Q: What does r²SCAN+rVV10 give for SrLaPd (space group Cmcm)?
A: The calculated energy band gap is 0.00 eV.

Task: estimate the r²SCAN result for a (0 0 1) slab of CoMn2Sn3 (space group #65) (Mn2CoSn-terminated, with 2 Sn beneath).
Answer: WF 4.45 eV

Task: estimate the r²SCAN+rVV10 result for a (0 1 1) slab of KP (space group #19) (K-terminated, with K and K beneath, from the bulk band edges).
Answer: electron affinity χ 0.48 eV

Q: What does r²SCAN give for a (0 1 0) slab of BiGdO4 (space group #15) (terminated by 2 O, with Gd beneath)?
A: The average surface stress (f_xx + f_yy)/2 (positive in tension) is 1.1 N/m.

Q: What does HSE06 give for N on O's site in GaAlO3 (space group R32) (site 9e at 0.71 0 0.5) (remark: further charges may be stable)?
A: The zero-phonon transition energy for electron capture by the q = 0 defect is 3.59 eV, the lattice relaxation energy for electron capture by the 0 charge state is 1.41 eV, the avg. phonon energy (e⁻ capture at q = 0) is 68 meV, the lower limit on the Huang–Rhys factor for electron capture by a center of charge 0 is 20.9, the classical barrier for nonradiative electron capture in the 0 charge state is 0.84 eV and the emission maximum assuming radiative electron capture by a center of charge 0 is 2.18 eV.

Q: What does r²SCAN give for a (1 1 2) slab of AlLa2Pd3Si4 (space group #115) (Pd-terminated, with Si beneath)?
A: The WF is 3.85 eV.

Q: What does r²SCAN with HSE06 band edges give for the Vac(O) defect in rutile O2Ti (space group #136) (under the most favorable growth conditions for the defect) (remark: further charges may be stable)?
A: The formation energy at the VBM for charge state +2 is -4.43 eV and the formation energy at the VBM for charge state +1 is -1.27 eV.

Task: estimate the r²SCAN+rVV10 with HSE06 band edges result for the Mn(Sn) defect in S4SnSr2 (space group #40) (remark: further charges may be stable).
Answer: (1+/0) level relative to the valence band maximum 1.36 eV, (1+/0) level's depth below the conduction band minimum 2.25 eV, (0/1-) level relative to the valence band maximum 1.75 eV, (0/1-) level's depth below the conduction band minimum 1.86 eV, (1-/2-) level relative to the valence band maximum 2.10 eV and (1-/2-) level's depth below the conduction band minimum 1.50 eV

Task: estimate the r²SCAN with HSE06 band edges result for Si on Ga's site in CaGa2S4 (space group Fddd) (site 32h at 0.12 0.26 0.75).
Answer: number of unpaired spins in charge state +1 0.00, number of unpaired spins in charge state 0 1 and number of unpaired spins in charge state -1 0.00

Task: estimate the r²SCAN result for a sulfur atom occupying a carbon lattice site adjacent to a vanadium atom occupying a silicon lattice site in 4H-CSi (space group #186).
Answer: minimum computed energy of the pair at 3.15 Å relative to the pair at its shortest separation (total charge +3) 0.81 eV, minimum computed energy of the pair at 3.61 Å relative to the pair at its shortest separation (total charge +3) 0.76 eV and minimum computed energy of the pair at 4.4 Å relative to the pair at its shortest separation (total charge +3) 0.66 eV

Task: estimate the r²SCAN result for the (B(Ga) + Ge(Ga)) complex in α-GaN.
Answer: minimum computed energy of the pair at 4.5 Å relative to the pair at its shortest separation (total charge +1) -0.06 eV

Task: estimate the r²SCAN with HSE06 band edges result for the O(i) defect in ErKO2 (space group #166) (remark: 4f levels left out).
Answer: (2+/1+) level relative to the valence band maximum 0.33 eV, (2+/1+) level's depth below the conduction band minimum 5.31 eV, (1+/0) level relative to the valence band maximum 0.99 eV, (1+/0) level's depth below the conduction band minimum 4.65 eV, (0/1-) level relative to the valence band maximum 3.23 eV and (0/1-) level's depth below the conduction band minimum 2.41 eV

Task: estimate the r²SCAN result for the (201) surface of Ti2Ta2C3 (space group C2/m) (ending in Ti over C).
Answer: specific surface energy 2.42 J/m2

Q: What does r²SCAN+rVV10 with HSE06 band edges give for the Al(i) defect in molybdenite (MoS2) (space group #194) (remark: further charges may be stable)?
A: The number of unpaired spins in charge state +3 is 0.00, the number of unpaired spins in charge state +2 is 1 and the number of unpaired spins in charge state +1 is 0.00.

Q: What does r²SCAN give for the (001) surface of YPtAl2 (space group Cmcm) (ending in Al over YPt)?
A: The out-of-plane displacement of outer aluminum atoms (positive away from the slab centre) is -0.13 Å.

Q: What does r²SCAN give for a (0 0 1) slab of In4PbSr3 (space group #63) (terminated by a half layer of SrPb, with Sr beneath)?
A: The out-of-plane displacement of outer strontium atoms (positive away from the slab centre) is -0.05 Å and the out-of-plane displacement of outer lead atoms (positive away from the slab centre) is -0.11 Å.

Q: What does r²SCAN+rVV10 give for a (1 0 0) slab of ordered Hg0.5Zn0.5Te (space group #115) (terminated by a half layer of ZnTe, with HgTe beneath, from the bulk band edges)?
A: The VBM depth below vacuum is 5.28 eV.

Q: What does r²SCAN with HSE06 band edges give for the H(i) defect in KPt2S3 (space group #166)?
A: The zero-phonon transition energy for electron capture by the q = +1 defect is 1.10 eV and the lattice relaxation energy for electron capture by the +1 charge state is 1.09 eV.

Q: What does r²SCAN with HSE06 band edges give for the Nb(W) defect in O6Sb2W (space group #2) (crystallographic site 2i, (x, y, z) = (0.27, 0.77, -0.0)) (remark: further charges may be stable)?
A: The number of unpaired spins in charge state 0 is 1 and the number of unpaired spins in charge state -1 is 0.00.

Task: estimate the r²SCAN+rVV10 result for the (11-1) surface of C8H8Br2CoN2S2 (space group C2/c) (ending in H over H and C).
Answer: average surface stress (f_xx + f_yy)/2 (positive in tension) 0.0 N/m

Task: estimate the r²SCAN result for the (100) surface of MnCo5Al6 (space group Cmmm) (ending in MnCo5Al6 over MnCo5Al6).
Answer: Co magnetic moment (topmost sites, within atomic spheres) 1.17 μ_B and Mn magnetic moment (topmost sites, within atomic spheres) 3.91 μ_B

Task: estimate the r²SCAN result for a (1 0 1) slab of cupromolybdite (Cu3Mo2O9) (terminated by 2 O (out of 3 O), with Cu, 2 O (out of 3 O), Mo (out of MoO), O (out of MoO), O (out of 3 O), Mo, O (out of 3 O) and O beneath, from the bulk band edges).
Answer: electron affinity χ 5.97 eV

Task: estimate the r²SCAN+rVV10 result for ordered Mg0.25Cd0.75Br2 (space group #166).
Answer: monolayer thickness between outermost atomic centers 3.16 Å, layer strain upon isolation from the bulk 0.0 %, interlayer d-spacing of the bulk 6.29 Å and min. interlayer contact length 3.87 Å

Q: What does r²SCAN with HSE06 band edges give for the C(O) defect in BaNb2O4 (space group #57) (Wyckoff position 4d (0.48, 0.65, 0.25), growth conditions most favorable for the defect) (remark: further charges may be stable)?
A: The formation energy at the VBM for charge state -2 is 3.89 eV.

Q: What does r²SCAN with HSE06 band edges give for Mg2N2Zn (space group #139)?
A: The p-type pinning level above the valence band edge is 0.27 eV and the E_C − E_F at the n-type dopability limit is -0.82 eV.

Q: What does r²SCAN with HSE06 band edges give for the Br(S) defect in Li4P2S6 (space group #164) (crystallographic site 6i, (x, y, z) = (0.23, 0.77, 0.24))?
A: The emission linewidth at 300 K for hole capture by the 0 charge state is 0.54 eV.

Q: What does r²SCAN give for a random solid solution of Ta0.75Ti0.25B2 (space group #191)?
A: The average Ta–B bond length is 2.42 Å and the average Ti–B bond length is 2.40 Å.

Q: What does HSE06 give for a (0 1 0) slab of Ga2O4Sr (space group #40) (Ga2O2-terminated, with O beneath, from the bulk band edges)?
A: The VBM depth below vacuum is 8.00 eV.

Q: What does r²SCAN give for a random solid solution of Ag0.5Hf0.5 (space group #194)?
A: The mixing energy is 120.3 meV atom⁻¹, the interaction parameter Ω is 0.481 eV per shared site, the mass per unit volume is 12.19 g/cm³ and the excess volume over the linear Vegard interpolation between end members is -1.1 %.

Task: estimate the r²SCAN with HSE06 band edges result for Eu on Bi's site in DyBi2O4I (space group P4/mmm) (remark: further charges may be stable; 4f levels left out).
Answer: (0/1-) level relative to the valence band maximum 1.62 eV and (0/1-) level's depth below the conduction band minimum 0.55 eV

Q: What does r²SCAN give for a dilute As solute in SrMo6S8 (space group R-3) (remark: it replaces S)?
A: The ΔH_soln (at solute saturation) is 0.60 eV and the misfit volume ΔV is -1.8 Å³ per solute atom.

Task: estimate the r²SCAN+rVV10 result for Co(ClO4)2 (space group R-3).
Answer: layer exfoliation energy 12.4 meV Å⁻², E_exfoliation 22 meV atom⁻¹, monolayer IP 7.66 eV and electron affinity of an isolated layer 5.81 eV